DFT results

We ran GGA-PBEsol on trigonal CrLiPBr (P3m1, trigonal) and found that its single-crystal elastic constant C13 is 28.89 GPa, its single-crystal elastic constant C33 is 81.54 GPa, its single-crystal elastic constant C44 is 24.38 GPa, its VRH Poisson's ratio is 0.268, its aggregate compressional wave velocity VP is 4.805 km s⁻¹ and its polycrystalline shear wave velocity is 2.706 km s⁻¹.

When trigonal AlGa2PAs2 (P3m1, trigonal) is calculated with GGA-PBEsol, the single-crystal elastic constant C13 is 36.71 GPa, the single-crystal elastic constant C33 is 152.2 GPa and the single-crystal elastic constant C44 is 39.16 GPa.

When hexagonal GaInS2 (P6_3mc, hexagonal) is calculated with rVV10, the single-crystal elastic constant C13 is 13.08 GPa, the single-crystal elastic constant C33 is 42.47 GPa, the single-crystal elastic constant C44 is 9.03 GPa and the VRH Poisson's ratio is 0.275.

We ran GGA-PBE on trigonal Al4PAs2Sb (P3m1, trigonal) and found that its single-crystal elastic constant C13 is 30.72 GPa, its single-crystal elastic constant C33 is 136.9 GPa, its single-crystal elastic constant C44 is 29.48 GPa, its VRH Poisson's ratio is 0.262, its calculated Vickers hardness (empirical relation) is 5.499 GPa and its aggregate compressional wave velocity VP is 5.681 km s⁻¹.

When hexagonal Ni2AsI (P-6m2, hexagonal) is calculated with DFT-LDA, the single-crystal elastic constant C13 is 91.12 GPa, the single-crystal elastic constant C33 is 104.5 GPa, the single-crystal elastic constant C44 is 20.59 GPa, the VRH Poisson's ratio is 0.403, the aggregate compressional wave velocity VP is 4.137 km s⁻¹ and the polycrystalline shear wave velocity is 1.671 km s⁻¹.

When hexagonal MoZrN2 (P-6m2, hexagonal) is calculated with GGA-PBEsol, the single-crystal elastic constant C13 is 177.3 GPa, the single-crystal elastic constant C33 is 617.0 GPa and the single-crystal elastic constant C44 is 175.7 GPa.